Simulation summary

r²SCAN with HSE06 band edges predicts that Sb_Sn in As4 Si1 Sn1 Zn2 (I-4, #82) (optimal growth conditions for forming the defect) has a formation energy (charge +1, Fermi level at VBM) of -0.02 eV, a formation energy (charge 0, Fermi level at VBM) of 1.03 eV and a formation energy (charge -1, Fermi level at VBM) of 2.43 eV. r²SCAN+U gives a disordered solid solution of VCrWO6 (P42/mnm, #136) an average magnitude of the local Cr spin moment (atomic spheres) of 2.42 μB and an average magnitude of the local V spin moment (atomic spheres) of 1.49 μB. hybrid DFT (HSE06) gives a (10-17) slab of ilmenite-type ZnSnO3 (outermost layer O, subsurface ZnO and SnO, from the bulk band edges) a conduction band minimum below the vacuum level of 5.17 eV. r²SCAN+rVV10 with HSE06 band edges gives F1 S2 Sb1 Sr1 (P-1, #2) a p-type doping limit above the VBM of 0.27 eV.